First-principles data

- tetragonal TiIrO4 (titanium iridium oxide) (I-4m2, #119): PBE atomic volume 12.2 Å3/atom
- monoclinic Bi2Zn3S2Cl8 (C2/m, #12): PBE+D3(BJ) atomic volume 23.7 Å3/atom
- orthorhombic WRuO4 (tungsten ruthenium oxide) (Cmmm, #65), -1.5% (100) biaxial strain: PBEsol a-axis length 6.793 Å, lattice parameter b 6.728 Å, unit cell dimension c 2.739 Å, ρ 9.258 g/cm^3, average nearest-neighbor distance 1.935 Å, shortest O nearest-neighbour distance 1.926 Å
- KAs4O6Cl (P6/mmm): LDA (remark: doubtful: it includes the strain energy of another functional's geometry) formation energy from the elements -1.39 eV per atom
- tetragonal HfVO4 (hafnium vanadium oxide) (P4/mmm, #123), under 9 GPa pressure: PBE average DOS within approximately ±0.2 eV of the Fermi level 0.271 states/eV per atom, spin polarization ratio near the Fermi energy 100 %, largest local spin magnetic moment μ_spin 1.219 μ_B
- monoclinic PdCrOSe (Cm, #8), under +3.38% shear between [010] and [100]: PET-OMat-S (machine-learned potential) (remark: doubtful: it relaxed to a cell whose proportions differ from the given one's by over 8%) strain energy per atom 2.028 meV atom⁻¹, τ_shear 0.985 GPa
- hexagonal CdS: HSE06@PBE computed bandgap energy 2.04 eV [experimental value: band gap = 2.42 eV (wurtzite, at Γ)]
- monoclinic SnZrS2Se2 (Cm, #8), +2.4% (100) biaxial strain: r2SCAN+D3(BJ) atomic volume 25.4 Å3/atom
- Ta5HfC3Si3 (Cm): SCAN computed bandgap energy 0.00 eV
- Ga5AlN5P (P3m1), at 4 GPa: PBEsol change in cell volume -2.371 %
- Ge5S4Se6 (P-3m1): vdW-DF-C09 average DOS within approximately ±0.4 eV of the Fermi level 0.255 states/eV per atom
- hexagonal LaI3 (lanthanum iodide) (P63/m, #176): PBEsol atomic volume 38.0 Å3/atom
- monoclinic YTaO4 (yttrium tantalum oxide) (P21, #4): HSE06@PBE computed bandgap energy 5.02 eV [experimental value: YTaO4 (phase not stated): optical gap = 5.0 eV (luminescence excitation spectrum)]
- Bi2SSeTe, free-standing 2D crystal, strained +0.75% along both in-plane axes: PBEsol (remark: doubtful) E_vac − E_CBM 4.77 eV
- GeTiO3 (Pm-3m): PBE compression modulus 180 GPa
- NaBiCl4 (sodium bismuth chloride), free-standing 2D crystal: PBE mh* (harmonic average over directions) 2.318 m_0
- monoclinic ZrTi6PtSi8 (zirconium titanium platinum silicide) (Pm, #6), [001] axis strained by +2.25%, remaining dimensions unchanged: PBEsol average DOS within approximately ±0.4 eV of the Fermi level 0.526 states/eV per atom, strain energy per atom 3.975 meV atom⁻¹, stress along the uniaxial loading direction (positive for tension) 3.893 GPa
- CuCr2S4 (Fd-3m), at 5 GPa: PBEsol average DOS within approximately ±0.4 eV of the Fermi level 0.401 states/eV per atom, spin polarization ratio near the Fermi energy 79.00 %, largest local spin magnetic moment μ_spin 2.478 μ_B
- B2 MgY (Pm-3m, #221): optB86b-vdW average DOS within approximately ±0.2 eV of the Fermi level 1.243 states/eV per atom, average vF 2.925 10⁵ m/s
- wurtzite CdTe, +0.8% (0001) biaxial strain: Stillinger-Weber (force field) min. optical phonon freq. at Γ (imag. as negative) 47.56 1/cm
- SnGe2O3 (P4/mmm): MACE-MPA-0 (machine-learned potential) atomic volume 15.0 Å3/atom
- NbHfSi2 (Pmmn): PBEsol atomic volume 16.4 Å3/atom
- SnCuO2, sheet, +2.4% uniaxial strain in its plane, at right angles to a shortest lattice vector, other dimensions held: PBE vacuum work function 5.25 eV
- Y2ScGaN4 (R-3m): r2SCAN compression modulus 187 GPa
- RbO4Cl (F-43m), +2.4% biaxial strain in the (001) plane: LDA strain energy per atom 1.935 meV atom⁻¹, mean biaxial stress (tension positive) 0.956 GPa
- orthorhombic Sc2AlN3 (scandium aluminum nitride) (Immm, #71): PBEsol (remark: without LO-TO splitting) highest Γ-point phonon frequency 625 1/cm
- rhombohedral intermetallic AgCu4CoSn2 (R3m, #160): PET-OMat-S (machine-learned potential) compression modulus 111 GPa
- trigonal MgCdS2 (magnesium cadmium sulfide) (P3m1, #156), +3% [11-20] uniaxial strain: PBE a-axis length 4.107 Å, unit cell dimension c 6.612 Å, ρ 3.382 g/cm^3, average nearest-neighbor distance 2.495 Å, shortest S nearest-neighbour distance 2.473 Å, longest S–neighbour distance in the first coordination sphere 2.565 Å
- monoclinic GeSi5N8 (Pm, #6), (010) biaxial strain, ε∥ = +3%, ε⊥ = 0: PET-MAD-S 1.6 (machine-learned potential) strain energy per atom 32.56 meV atom⁻¹, mean biaxial stress (tension positive) 15.31 GPa
- orthorhombic Sc6InAlN8 (scandium indium aluminum nitride) (Pmmm, #47), +0.75% [100] uniaxial strain: PET-OMat-S+D3(BJ) (machine-learned potential) atomic volume 11.1 Å3/atom
- trigonal MgPbSeTe (P3m1, #156): GLLB-SC mh* (harmonic average over directions) 0.542 m_0
- rhombohedral Pb3CdSe4 (lead cadmium selenide) (R-3m, #166): PBEsol a-axis length 4.237 Å, unit cell dimension c 41.37 Å, ρ 8.134 g/cm^3, average nearest-neighbor distance 2.967 Å